Calculated properties

Calculations on palladium replacing gold (Pd$_\text{Au}$) in Au$_2$Cu (I4/mmm, no. 139) (on 1 of 18 sublattice sites) with HSE06 yield a substitution energy of -0.63 eV.

Calculations on lutetium replacing calcium (Lu$_\text{Ca}$) in CaZnO$_2$ (Pnma, no. 62) (on 1 of 8 sublattice sites) with r2SCAN+rVV10 yield a substitution energy of 0.14 eV.

With r2SCAN+D3(BJ)-ATM, we obtain for bismuth replacing tantalum (Bi$_\text{Ta}$) in TiTaMoRu (F$\bar{4}$3m, no. 216) (on 1 of 8 sublattice sites) a substitution energy of 2.22 eV.

With optB88-vdW, we obtain for selenium replacing nitrogen (Se$_\text{N}$) in Li$_8$N$_2$Te (I4$_1$md, no. 109) (on 1 of 8 sublattice sites) (remark: doubtful: it includes the strain energy of another functional's geometry) a substitution energy of 0.21 eV.

Calculations on bismuth replacing selenium (Bi$_\text{Se}$) (site 3 of 4) in Ga$_8$Te$_3$Se$_4$S (P1, no. 1) (on 1 of 8 sublattice sites) with LDA (remark: doubtful: it includes the strain energy of another functional's geometry) yield a substitution energy of 1.86 eV.

Calculations on fluorine replacing nitrogen (F$_\text{N}$) in zincblende InN (on 1 of 16 sublattice sites) with vdW-DF3-opt2 yield a substitution energy of -2.05 eV.

With optB88-vdW, we obtain for arsenic replacing lead (As$_\text{Pb}$) (9-fold site) in Sr$_5$Pb$_3$F (Fmmm, no. 69) (on 1 of 12 sublattice sites) (remark: doubtful: it includes the strain energy of another functional's geometry) a substitution energy of -1.29 eV.

Calculations on Ga substituting for In in BaCu2In (R-3m) (1 in 8) with PBEsol yield a substitution energy of -0.21 eV.